DFT results

With DFT-r2SCAN, we obtain for KCuTe4 (P2_12_12_1, no. 19) a ΔE_f of -0.39 eV per atom. Calculations on Al2SnO5 (P2/m, no. 10) with DFT-r2SCAN yield a ΔE_f of -2.68 eV per atom. Calculations on Li2YScC2 (F-43m, no. 216) with DFT-r2SCAN yield a ΔE_f of -0.29 eV per atom. Calculations on RuB (P6_3/mmc, no. 194) with DFT-r2SCAN yield a ΔE_f of -0.18 eV per atom. Calculations on MgAs2 (I4122) with r2SCAN+rVV10 yield a ΔE_f of -0.41 eV per atom. Calculations on Cs(OF2)(PF6) (P-1, no. 2) with r2SCAN+rVV10 yield a ΔE_f of -2.24 eV per atom. Calculations on AgCuHgZnI6 (C2, no. 5) with r2SCAN+rVV10 yield a ΔE_f of -0.39 eV per atom. With r2SCAN+rVV10, we obtain for InGaSe3 (R3m, no. 160) a ΔE_f of -0.67 eV per atom.